Computed values

We ran DFT (PBEsol) on Sn2CuIn (space group P4/mmm) and found that its density of states within about 0.2 eV of the Fermi energy is 0.447 states/eV per atom, its VRH shear modulus G is 6.60 GPa, its modulus of elasticity (Hill average) is 19.14 GPa, its elastic stiffness coefficient c11 is 67.87 GPa, its elastic stiffness coefficient c12 is 63.52 GPa and its elastic stiffness coefficient c13 is 59.24 GPa.